NiCo2SiGe in P-6m2, (11-20) surface, 5.7 Å thin film by DFT (PBE) => surface energy per unit area 1.69 J/m²
SrAs in P-62m, (10-10) surface, 21.4 Å film by DFT (PBE) (remark: doubtful: it includes the strain energy of another functional's geometry) => surface energy per unit area 0.90 J/m²
LiAgCl2 in R3m, (11-20) surface, 6.0 Å film by DFT (PBEsol) => surface energy per unit area 0.15 J/m²
SnSiO4 in P-42_1m, (001) surface, 11.9 Å thin film by vdW-DF-cx (remark: doubtful: it includes the strain energy of another functional's geometry) => surface energy per unit area 2.73 J/m²